Calculated properties

Task: estimate the r2SCAN with a full core hole result for an O atom (neighbours Zn at 1.84 Å (which has 3 O), In at 2.09 Å (6 O), In at 2.11 Å (6 O); 3.0 Å from the defect) at an O vacancy (charge 0; the missing O was bonded to 1 In, 1 Ga and 2 Zn; nearest metals Ga at 1.7 Å, In at 1.8 Å, Zn at 2.5 Å, Zn at 2.6 Å and Ga at 3.4 Å) in InGaZnO4 quenched into the amorphous state at 270 K ps⁻¹ (1 eV broadening, energy scale calibrated to ZnO's measured peak) (remark: such values missed their lab check; a learned potential made the glass).
Answer: X-ray absorption onset E_onset at the O K edge (0.25 Mb criterion) 531.48 eV, normalized first moment of the O K-edge XAS spectrum over 528–548 eV 538.38 eV, X-ray absorption peak energy Ep (O K edge, 1st of 3 peaks) 533.3 eV, O K-edge NEXAFS peak energy (2nd peak out of 3) 536.6 eV and O K-edge XANES peak position (peak 3 of 3) 540.7 eV

Task: estimate the LAK with a full core hole on r2SCAN geometries result for an O atom (of a hydroxyl; neighbours Zn at 2.12 Å (which has 4 O), In at 2.22 Å (6 O), In at 2.23 Å (5 O); H at 0.975 Å; 0.97 Å from the defect) at interstitial H (charge +1; as a hydroxyl; nearest metals In at 2.5 Å, Zn at 2.6 Å, In at 2.8 Å, In at 2.8 Å and Zn at 2.8 Å) in a-InGaZnO (In:Ga:Zn = 3:1:1) (1 eV broadening, energy scale calibrated to ZnO's measured peak) (remark: such values missed their lab check; a learned potential made the glass; includes a lasting rearrangement of the glass).
Answer: X-ray absorption onset E_onset at the O K edge (0.25 Mb criterion) 533.26 eV, normalized first moment of the O K-edge XAS spectrum over 528–548 eV 539.56 eV, X-ray absorption peak energy Ep (O K edge, 1st of 3 peaks) 535.5 eV, O K-edge NEXAFS peak energy (2nd peak out of 3) 539.8 eV and O K-edge XANES peak position (peak 3 of 3) 541.4 eV

Q: What does LAK with a full core hole on r2SCAN geometries give for an O atom (neighbours Zn at 2.01 Å (which has 4 O), Ga at 2.06 Å (5 O), Zn at 2.16 Å (5 O), In at 2.21 Å (6 O)) in a-InGaZnO (In:Ga:Zn = 1:3:6) (defect-free, quenched sample 4, 1 eV broadening, energy scale calibrated to ZnO's measured peak) (remark: such values missed their lab check; a learned potential made the glass)?
A: The X-ray absorption onset E_onset at the O K edge (0.25 Mb criterion) is 532.03 eV, the normalized first moment of the O K-edge XAS spectrum over 528–548 eV is 538.21 eV, the X-ray absorption peak energy Ep (O K edge, 1st of 3 peaks) is 533.8 eV, the O K-edge NEXAFS peak energy (2nd peak out of 3) is 536.6 eV and the O K-edge XANES peak position (peak 3 of 3) is 540.1 eV.

Q: What does LAK with a full core hole on r2SCAN geometries give for an O atom (neighbours Zn at 2.00 Å (which has 4 O), Zn at 2.02 Å (4 O), Zn at 2.09 Å (4 O), In at 2.20 Å (6 O); 3.44 Å from the defect) at an O vacancy (charge 0; the missing O was bonded to 1 In and 3 Zn; nearest metals In at 1.7 Å, Zn at 1.7 Å, Zn at 1.7 Å, Zn at 2.6 Å and Zn at 3.3 Å) in amorphous indium-zinc oxide (1:1 In:Zn) (1 eV broadening, energy scale calibrated to ZnO's measured peak) (remark: such values missed their lab check; a learned potential made the glass)?
A: The X-ray absorption onset E_onset at the O K edge (0.25 Mb criterion) is 531.49 eV, the normalized first moment of the O K-edge XAS spectrum over 528–548 eV is 538.20 eV, the X-ray absorption peak energy Ep (O K edge, 1st of 3 peaks) is 532.9 eV, the O K-edge NEXAFS peak energy (2nd peak out of 3) is 535.1 eV and the O K-edge XANES peak position (peak 3 of 3) is 538.1 eV.

Q: What does r2SCAN with half a core hole give for an O atom (neighbours Ga at 2.06 Å (which has 5 O), Zn at 2.09 Å (5 O), In at 2.11 Å (6 O), In at 2.23 Å (6 O)) in a-InGaZnO (In:Ga:Zn = 2:1:1) (defect-free, quenched sample 2, rearranged to a lower form, 1 eV broadening, energy scale calibrated to ZnO's measured peak) (remark: such values missed their lab check; a learned potential made the glass)?
A: The X-ray absorption onset E_onset at the O K edge (0.25 Mb criterion) is 531.65 eV, the normalized first moment of the O K-edge XAS spectrum over 528–548 eV is 538.60 eV, the X-ray absorption peak energy Ep (O K edge, 1st of 3 peaks) is 535.2 eV, the O K-edge NEXAFS peak energy (2nd peak out of 3) is 537.2 eV and the O K-edge XANES peak position (peak 3 of 3) is 541.5 eV.

Q: What does r2SCAN with half a core hole give for an O atom (neighbours Zn at 1.98 Å (which has 4 O), Zn at 2.03 Å (4 O), In at 2.18 Å (6 O), In at 2.23 Å (6 O)) in a-InGaZnO (In:Ga:Zn = 2:1:2) (defect-free, quenched sample 2, 1 eV broadening, energy scale calibrated to ZnO's measured peak) (remark: such values missed their lab check; a learned potential made the glass)?
A: The X-ray absorption onset E_onset at the O K edge (0.25 Mb criterion) is 531.65 eV, the normalized first moment of the O K-edge XAS spectrum over 528–548 eV is 538.59 eV, the X-ray absorption peak energy Ep (O K edge, 1st of 2 peaks) is 534.0 eV and the O K-edge NEXAFS peak energy (2nd peak out of 2) is 537.2 eV.

Task: estimate the r2SCAN with half a core hole result for a hydroxyl's O at interstitial H (charge +1) in a-InGaZnO (In:Ga:Zn = 10:1:1) (remark: such values missed their lab check; a learned potential made the glass; some sites aren't minima in HSE06; some sites include a lasting rearrangement of the glass).
Answer: mean O K-edge NEXAFS onset of the 7 sites having 3 In as bonded neighbours (threshold of 0.25 Mb, spectra broadened by 1 eV and calibrated to the experimental peak of ZnO) 533.28 eV, mean O K-edge centroid energy for 15 sites (528–548 eV window, 1 eV broadening, calibrated against the experimental ZnO peak) 539.85 eV, O K-edge NEXAFS centroid position over 528–548 eV, lowest among 15 sites, after broadening by 1 eV and aligning to the peak measured for ZnO 539.47 eV, O K-edge absorption centroid (528–548 eV, 1 eV broadening, calibrated to the measured ZnO peak, maximum over 15 sites) 540.35 eV, 1σ spread of the O K-edge absorption centroid over 15 sites 0.27 eV and O K-edge XAS centroid (528–548 eV, 1 eV broadening, calibrated to the measured ZnO peak, averaged over the 4 O sites bonded to 2 In) 539.93 eV